Relaxed structures from a DFT study of the gas-phase oxidative addition RhCl(CO)2 + HF → RhHClF(CO)2

They can include metastable forms and fragments. Learned potentials proposed many of the starting structures.

A free molecule (2 C, 1 Cl, 1 F, 1 H, 2 O and 1 Rh atoms, singlet), relaxed in ωB97X-D3(BJ):
8
pbc="F F F"
Rh 0.018 0.401 0.273
C 0.032 0.408 -1.668
O 0.093 0.444 -2.793
C -0.885 -1.253 0.55
O -1.404 -2.236 0.755
Cl 0.066 0.541 2.537
F 0.828 2.135 0.129
H 1.252 -0.44 0.217

The reactants' complex (2 C, 1 Cl, 1 F, 1 H, 2 O and 1 Rh atoms, singlet), relaxed in ωB97X-D3(BJ):
8
pbc="F F F"
Rh -0.031 -0.095 0.064
C -0.165 1.46 1.016
O -0.257 2.409 1.635
C 0.563 0.843 -1.447
O 0.923 1.397 -2.373
Cl -0.747 -1.475 1.786
F 0.017 -2.13 -0.781
H -0.303 -2.41 0.099
